Simulation summary

We ran mBJ on CaTiO3 (space group P4/mbm) and found that its strong optical absorption onset E$_{onset}$ at 10 μm⁻¹ is 3.708 eV, its R(589 nm) is 15.83 %, its real part of the complex refractive index at 589 nm is 2.321, its extinction coefficient at 589 nm is 0.000, its real part of the complex refractive index at 193 nm is 1.621 and its extinction coefficient at 193 nm is 1.097. Experimentally, CaTiO3 (perovskite, Pnma) has a refractive index of 2.34 (natural mineral).
We ran OFR2 on ordered YTa$_{0.5}$Nb$_{0.5}$O$_4$ (space group P2) and found that its strong optical absorption onset E$_{onset}$ at 10 μm⁻¹ is 4.345 eV, its R(589 nm) is 16.14 %, its real part of the complex refractive index at 589 nm is 2.343, its extinction coefficient at 589 nm is 0.000, its real part of the complex refractive index at 193 nm is 2.470 and its extinction coefficient at 193 nm is 0.982.
When BeCu2GeS4 (space group I-4) (-1% biaxial strain in the (001) plane) is calculated with r²SCAN, the strong optical absorption onset E$_{onset}$ at 10 μm⁻¹ is 2.019 eV, the R(589 nm) is 33.72 %, the real part of the complex refractive index at 589 nm is 3.594, the extinction coefficient at 589 nm is 0.766, the real part of the complex refractive index at 193 nm is 2.302 and the extinction coefficient at 193 nm is 1.334.
When In$_2$AlP$_2$As (space group P3m1) is calculated with LAK, the strong optical absorption onset E$_{onset}$ at 10 μm⁻¹ is 2.836 eV, the R(589 nm) is 27.47 %, the real part of the complex refractive index at 589 nm is 3.199, the extinction coefficient at 589 nm is 0.100, the real part of the complex refractive index at 193 nm is 1.628 and the extinction coefficient at 193 nm is 2.630.
When AgVO$_3$ (space group C2/m) (cell parameters taken from AgTaO$_3$) is calculated with HSE06, the strong optical absorption onset E$_{onset}$ at 10 μm⁻¹ is 3.582 eV, the R(589 nm) is 18.11 %, the real part of the complex refractive index at 589 nm is 2.482, the extinction coefficient at 589 nm is 0.000, the real part of the complex refractive index at 193 nm is 2.070 and the extinction coefficient at 193 nm is 1.037.
When CsAgCdTe$_2$ (space group I-4m2) is calculated with rev-vdW-DF2, the strong optical absorption onset E$_{onset}$ at 10 μm⁻¹ is 2.288 eV, the R(589 nm) is 29.43 %, the real part of the complex refractive index at 589 nm is 3.335, the extinction coefficient at 589 nm is 0.337, the real part of the complex refractive index at 193 nm is 1.069 and the extinction coefficient at 193 nm is 1.810.
We ran GGA-PBEsol on YAlPAs (space group Cm) (cell parameters taken from SbAlPAs) and found that its strong optical absorption onset E$_{onset}$ at 10 μm⁻¹ is 1.305 eV, its R(589 nm) is 43.65 %, its real part of the complex refractive index at 589 nm is 4.274, its extinction coefficient at 589 nm is 1.588, its real part of the complex refractive index at 193 nm is 1.256 and its extinction coefficient at 193 nm is 2.298.
We ran TASK on PNbO$_4$ (space group C2/c) and found that its strong optical absorption onset E$_{onset}$ at 10 μm⁻¹ is 3.540 eV, its R(589 nm) is 13.08 %, its real part of the complex refractive index at 589 nm is 2.133, its extinction coefficient at 589 nm is 0.000, its real part of the complex refractive index at 193 nm is 2.062 and its extinction coefficient at 193 nm is 0.978.
When Sb2O3 (space group R-3c) is calculated with GGA-PBEsol, the strong optical absorption onset E$_{onset}$ at 10 μm⁻¹ is 2.720 eV, the R(589 nm) is 25.18 %, the real part of the complex refractive index at 589 nm is 3.015, the extinction coefficient at 589 nm is 0.000, the real part of the complex refractive index at 193 nm is 2.148 and the extinction coefficient at 193 nm is 1.998. Experimentally, Sb2O3 (senarmontite, Fd-3m) has a refractive index of 2.1 (at 589 nm).
When Sc$_6$TeO$_{12}$ (space group R-3) (external pressure of 4 GPa) is calculated with evGW@r2SCAN, the strong optical absorption onset E$_{onset}$ at 10 μm⁻¹ is 7.659 eV, the R(589 nm) is 9.879 %, the real part of the complex refractive index at 589 nm is 1.917, the extinction coefficient at 589 nm is 0.000, the real part of the complex refractive index at 193 nm is 2.242 and the extinction coefficient at 193 nm is 0.000.
When SrMgO$_4$ (space group C2) is calculated with mBJ, the strong optical absorption onset E$_{onset}$ at 10 μm⁻¹ is 6.069 eV, the R(589 nm) is 5.781 %, the real part of the complex refractive index at 589 nm is 1.633, the extinction coefficient at 589 nm is 0.000, the real part of the complex refractive index at 193 nm is 1.874 and the extinction coefficient at 193 nm is 0.202.
When AuRhGeS$_4$ (space group Imma) is calculated with SCAN+rVV10, the strong optical absorption onset E$_{onset}$ at 10 μm⁻¹ is 1.440 eV, the R(589 nm) is 40.54 %, the real part of the complex refractive index at 589 nm is 4.060, the extinction coefficient at 589 nm is 1.308, the real part of the complex refractive index at 193 nm is 2.053 and the extinction coefficient at 193 nm is 1.824.
When Cd$_2$MgSe$_2$Te (space group P3m1) is calculated with GGA-PBEsol, the strong optical absorption onset E$_{onset}$ at 10 μm⁻¹ is 2.437 eV, the R(589 nm) is 24.36 %, the real part of the complex refractive index at 589 nm is 2.901, the extinction coefficient at 589 nm is 0.350, the real part of the complex refractive index at 193 nm is 1.988 and the extinction coefficient at 193 nm is 1.987.
We ran r²SCAN on beta-MoSi2 (space group P6222) (-1.5% uniaxial strain along [11-20], other dimensions held) and found that its strong optical absorption onset E$_{onset}$ at 10 μm⁻¹ is 1.365 eV, its R(589 nm) is 55.08 %, its real part of the complex refractive index at 589 nm is 5.588, its extinction coefficient at 589 nm is 2.522, its real part of the complex refractive index at 193 nm is 2.538 and its extinction coefficient at 193 nm is 3.664. In experiments on unstrained MoSi2 (C11b, I4/mmm), the refractive index is 4.755 (single crystal, at 590.4 nm, along c, ellipsometry).
When MoSbF$_6$ (space group R-3) is calculated with r²SCAN, the strong optical absorption onset E$_{onset}$ at 10 μm⁻¹ is 4.557 eV, the R(589 nm) is 8.858 %, the real part of the complex refractive index at 589 nm is 1.847, the extinction coefficient at 589 nm is 0.000, the real part of the complex refractive index at 193 nm is 1.364 and the extinction coefficient at 193 nm is 0.761.
We ran HSE06+D3(BJ) on As$_4$Se$_2$S$_3$ (space group C2/c) (uniaxial strain ∥ [100]: -3.6%) and found that its strong optical absorption onset E$_{onset}$ at 10 μm⁻¹ is 2.092 eV, its R(589 nm) is 33.53 %, its real part of the complex refractive index at 589 nm is 3.681, its real part of the complex refractive index at 193 nm is 2.082 and its extinction coefficient at 193 nm is 1.880.
When CdBe2S3 (space group Cc) is calculated with LC-ωPBE, the strong optical absorption onset E$_{onset}$ at 10 μm⁻¹ is 9.479 eV, the R(589 nm) is 9.634 %, the real part of the complex refractive index at 589 nm is 1.900, the extinction coefficient at 589 nm is 0.000, the real part of the complex refractive index at 193 nm is 2.091 and the extinction coefficient at 193 nm is 0.000.
We ran r2SCANh on ordered In$_{0.5}$Ga$_{0.5}$BAs$_2$ (space group Cm) (external pressure of 10 GPa) and found that its strong optical absorption onset E$_{onset}$ at 10 μm⁻¹ is 2.941 eV, its R(589 nm) is 31.05 %, its real part of the complex refractive index at 589 nm is 3.513, its extinction coefficient at 589 nm is 0.122, its real part of the complex refractive index at 193 nm is 2.341 and its extinction coefficient at 193 nm is 3.067.
When BaSrAgSb (space group F-43m) (cell parameters taken from BaSrAgBi) is calculated with r²SCAN, the strong optical absorption onset E$_{onset}$ at 10 μm⁻¹ is 0.806 eV, the R(589 nm) is 29.99 %, the real part of the complex refractive index at 589 nm is 2.917, the extinction coefficient at 589 nm is 1.151, the real part of the complex refractive index at 193 nm is 0.913 and the extinction coefficient at 193 nm is 1.469.
We ran TM on Al$_2$B$_6$N$_5$P$_3$ (space group P3m1) ([1-100] axis strained by +2%, remaining dimensions unchanged) and found that its strong optical absorption onset E$_{onset}$ at 10 μm⁻¹ is 3.373 eV, its R(589 nm) is 23.28 %, its real part of the complex refractive index at 589 nm is 2.864, its extinction coefficient at 589 nm is 0.030, its real part of the complex refractive index at 193 nm is 3.085 and its extinction coefficient at 193 nm is 1.590.
When Ba$_2$Sr$_4$TiO$_8$ (space group I4/mmm) is calculated with DD-r2SCANH, the strong optical absorption onset E$_{onset}$ at 10 μm⁻¹ is 5.465 eV, the R(589 nm) is 9.051 %, the real part of the complex refractive index at 589 nm is 1.861, the extinction coefficient at 589 nm is 0.000, the real part of the complex refractive index at 193 nm is 2.020 and the extinction coefficient at 193 nm is 0.866.
We ran HSE06 on ZnGa2S2TeSe (space group P1) (+1.6% uniaxial strain along [001]) and found that its strong optical absorption onset E$_{onset}$ at 10 μm⁻¹ is 3.317 eV, its R(589 nm) is 20.53 %, its real part of the complex refractive index at 589 nm is 2.657, its extinction coefficient at 589 nm is 0.000, its real part of the complex refractive index at 193 nm is 2.588 and its extinction coefficient at 193 nm is 1.908.
When Ga$_2$Al$_4$As$_3$Sb$_3$ (space group P3m1) is calculated with CAM-B3LYP, the strong optical absorption onset E$_{onset}$ at 10 μm⁻¹ is 4.415 eV, the R(589 nm) is 21.50 %, the real part of the complex refractive index at 589 nm is 2.729, the extinction coefficient at 589 nm is 0.000, the real part of the complex refractive index at 193 nm is 4.179 and the extinction coefficient at 193 nm is 1.863.
We ran DD-r2SCANH on SbGaCl$_6$ (space group C2) and found that its strong optical absorption onset E$_{onset}$ at 10 μm⁻¹ is 5.118 eV, its R(589 nm) is 10.77 %, its real part of the complex refractive index at 589 nm is 1.977, its extinction coefficient at 589 nm is 0.000, its real part of the complex refractive index at 193 nm is 1.774 and its extinction coefficient at 193 nm is 0.815.